Simulation summary

According to Boltzmann equation in r²SCAN, delafossite AgRhO2 (temperature: 300) has an avg. lattice thermal conductivity (LTC) at 300 K with the r2SCAN meta-GGA of 61.7 W/mK, a lattice thermal conductivity along the least conductive direction at 300 K (BTE, r2SCAN) of 39.20 W/mK, a max/min LTC anisotropy at 300 K (DFT-r2SCAN + BTE) of 1.86, an average phonon linewidth-to-frequency ratio at 300 K from the Boltzmann transport equation with r2SCAN of 0.7 % and an off-diagonal share of the lattice thermal conductivity at 300 K from r2SCAN Boltzmann transport of 0.0 %.

According to Boltzmann equation in r²SCAN, hexagonal YInO3 (P63cm) (temperature: 300) has an avg. lattice thermal conductivity (LTC) at 300 K with the r2SCAN meta-GGA of 12.12 W/mK, a lattice thermal conductivity along the least conductive direction at 300 K (BTE, r2SCAN) of 11.85 W/mK, a max/min LTC anisotropy at 300 K (DFT-r2SCAN + BTE) of 1.07, a mean fractional phonon linewidth ⟨Γ/ω⟩ at T = 300 K from r²SCAN of 1.8 % and an off-diagonal share of the lattice thermal conductivity at 300 K from r2SCAN Boltzmann transport of 5 %.

According to Boltzmann equation in r²SCAN, rhombohedral CaUO4 (temperature: 300) has an avg. lattice thermal conductivity (LTC) at 300 K with the r2SCAN meta-GGA of 10.1 W/mK.

At the Boltzmann equation in r²SCAN level, CoPS (P213) (temperature: 300) shows an avg. lattice thermal conductivity (LTC) at 300 K with the r2SCAN meta-GGA of 51.4 W/mK.

According to Boltzmann equation in r²SCAN, MgAs2O6 (P-31m) (temperature: 300) has an avg. lattice thermal conductivity (LTC) at 300 K with the r2SCAN meta-GGA of 19.5 W/mK, a lattice thermal conductivity along the least conductive direction at 300 K (BTE, r2SCAN) of 9.31 W/mK, a max/min LTC anisotropy at 300 K (DFT-r2SCAN + BTE) of 2.65, an average phonon linewidth-to-frequency ratio at 300 K from the Boltzmann transport equation with r2SCAN of 0.9 % and an off-diagonal share of the lattice thermal conductivity at 300 K from r2SCAN Boltzmann transport of 1 %.

According to Boltzmann equation in r²SCAN, monoclinic K2HfAs6O12 (P21/c) (temperature: 300) has an avg. lattice thermal conductivity (LTC) at 300 K with the r2SCAN meta-GGA of 0.41 W/mK, a lattice thermal conductivity along the least conductive direction at 300 K (BTE, r2SCAN) of 0.34 W/mK, a max/min LTC anisotropy at 300 K (DFT-r2SCAN + BTE) of 1.58, an average phonon linewidth-to-frequency ratio at 300 K from the Boltzmann transport equation with r2SCAN of 5.7 % and an off-diagonal share of the lattice thermal conductivity at 300 K from r2SCAN Boltzmann transport of 44 %.

At the Boltzmann equation in r²SCAN level, hexagonal TlEr2In3O9 (P63cm) (temperature: 300) shows an avg. lattice thermal conductivity (LTC) at 300 K with the r2SCAN meta-GGA of 3.35 W/mK, a lattice thermal conductivity along the least conductive direction at 300 K (BTE, r2SCAN) of 3.03 W/mK, a max/min LTC anisotropy at 300 K (DFT-r2SCAN + BTE) of 1.32, a mean fractional phonon linewidth ⟨Γ/ω⟩ at T = 300 K from r²SCAN of 3.2 % and an off-diagonal share of the lattice thermal conductivity at 300 K from r2SCAN Boltzmann transport of 13 %.

According to Boltzmann equation in r²SCAN, orthorhombic NaBaBr3 (Pnma) (temperature: 300) has an avg. lattice thermal conductivity (LTC) at 300 K with the r2SCAN meta-GGA of 0.40 W/mK.

According to Boltzmann equation in r²SCAN, Li2LuON (P3m1) (temperature: 300) has an avg. lattice thermal conductivity (LTC) at 300 K with the r2SCAN meta-GGA of 8.7 W/mK, a lattice thermal conductivity along the least conductive direction at 300 K (BTE, r2SCAN) of 5.66 W/mK, a max/min LTC anisotropy at 300 K (DFT-r2SCAN + BTE) of 1.81, an average phonon linewidth-to-frequency ratio at 300 K from the Boltzmann transport equation with r2SCAN of 2.7 % and an off-diagonal share of the lattice thermal conductivity at 300 K from r2SCAN Boltzmann transport of 3 %.

At the Boltzmann equation in r²SCAN level, orthorhombic Tm2UO6 (Immm) (temperature: 300) shows an avg. lattice thermal conductivity (LTC) at 300 K with the r2SCAN meta-GGA of 9.23 W/mK, a lattice thermal conductivity along the least conductive direction at 300 K (BTE, r2SCAN) of 8.75 W/mK, a max/min LTC anisotropy at 300 K (DFT-r2SCAN + BTE) of 1.09, a mean fractional phonon linewidth ⟨Γ/ω⟩ at T = 300 K from r²SCAN of 2.8 % and an off-diagonal share of the lattice thermal conductivity at 300 K from r2SCAN Boltzmann transport of 8 %.

At the Boltzmann equation in r²SCAN level, LiGaF3 (P-31m) (temperature: 300) shows an avg. lattice thermal conductivity (LTC) at 300 K with the r2SCAN meta-GGA of 4.01 W/mK.

According to Boltzmann equation in r²SCAN, beta-PtO2 (temperature: 300) has an avg. lattice thermal conductivity (LTC) at 300 K with the r2SCAN meta-GGA of 124.6 W/mK.

According to Boltzmann equation in r²SCAN, PtSe2 (Fd-3m) (temperature: 300) has an avg. lattice thermal conductivity (LTC) at 300 K with the r2SCAN meta-GGA of 24.9 W/mK. Experimentally, PtSe2 (P-3m1) has a thermal conductivity of 40.42 W/(m K) (in the basal plane, 59 nm thick flake, from Eg mode, optothermal Raman).

At the Boltzmann equation in r²SCAN level, half-Heusler TiPtGe (F-43m) (temperature: 300) shows an avg. lattice thermal conductivity (LTC) at 300 K with the r2SCAN meta-GGA of 27.1 W/mK.

According to Boltzmann equation in r²SCAN, tetragonal PbBeF4 (I41/a) (temperature: 300) has an avg. lattice thermal conductivity (LTC) at 300 K with the r2SCAN meta-GGA of 1.35 W/mK.

At the Boltzmann equation in r²SCAN level, layered LiRhO2 (R-3m) (temperature: 300) shows an avg. lattice thermal conductivity (LTC) at 300 K with the r2SCAN meta-GGA of 6.4 W/mK, a lattice thermal conductivity along the least conductive direction at 300 K (BTE, r2SCAN) of 2.84 W/mK, a max/min LTC anisotropy at 300 K (DFT-r2SCAN + BTE) of 2.88, an average phonon linewidth-to-frequency ratio at 300 K from the Boltzmann transport equation with r2SCAN of 6.2 % and an off-diagonal share of the lattice thermal conductivity at 300 K from r2SCAN Boltzmann transport of 5 %.